Simulation summary

PBE+D3(BJ) predicts that a 2D sheet of orthorhombic ordered WS1.5Te0.5 (Pmn21) (3 layers) (remark: doubtful) has a work function φ of 5.72 eV.
DFT-PBEsol predicts that the (110) surface of tetragonal lanthanum aluminum germanide (LaAlGe) (I41md) (7.7 Å film) has a work function φ of 3.38 eV.
DFT-PBEsol gives a (110)-oriented NaCl-type terbium monoselenide surface (4.1 Å film) a work function φ of 2.77 eV.
DFT-PBEsol predicts that a sheet of TaS2 has a work function φ of 5.17 eV.
DFT-PBEsol predicts that the (11-20) surface of TaVN2 (P-6m2) (4.3 Å film) has a work function φ of 4.24 eV.
rev-vdW-DF2 gives a sheet of GeBi2Te4 (R3m) (2 layers) (remark: doubtful) a work function φ of 5.44 eV.
r²SCAN+rVV10 predicts that a (110)-oriented rock-salt tin selenide surface (Fm-3m) (14.7 Å film) has a work function φ of 4.24 eV. In the lab, SnSe (Pnma) shows a work function of 3.9 eV.
DFT-PBE gives a (110)-oriented tetragonal HfTi2Fe surface (P4/mmm) (6.3 Å film) (remark: doubtful) a work function φ of 4.11 eV.
DFT-PBEsol predicts that a (11-20)-oriented γ-molybdenum monocarbide surface (P-6m2) (4.3 Å film) has a work function φ of 4.29 eV. In the lab, MoC (phase not stated) shows a work function of 3.8 eV.
DFT-PBE gives the (001) surface of Fe3Ni2 (C2/m) (5.5 Å film) a work function φ of 4.59 eV.
DFT-PBE gives a (0001) film of In (about 14 Å thick, with Bi for the outermost In) a work function φ of 3.92 eV.
DFT-PBE gives a (110)-oriented rock-salt zinc oxide surface (Fm-3m) (10.7 Å film) a work function φ of 5.13 eV. As measured, ZnO (P63mc) has a work function of 4.3 eV (approximate, electron transport layer).
revPBE gives a (10-10)-oriented rhombohedral Al2NP surface (R-3m) (5.5 Å film) a work function φ of 4.55 eV.
DFT (LDA) predicts that a 2D sheet of monoclinic TiRhCl6 (C2) (1 layer) (remark: doubtful: the cell's symmetry or starting geometry may have kept it from a lower structure) has a work function φ of 5.33 eV.
DFT-PBEsol predicts that a (100)-oriented rutile-type tungsten dioxide surface (9.9 Å film) has a work function φ of 5.97 eV. Experimentally, WO2 (P21/c) has a work function of 4.95 eV.
DFT-PBEsol predicts that the (100) surface of Mn2As (P4/nmm) (8.9 Å film) has a work function φ of 4.11 eV.